First-principles data

As1 Sb1 (space group P2_1/m) | LDA (remark: doubtful: it includes the strain energy of another functional's geometry) | energy relative to the C2/m structure 119.4 meV/atom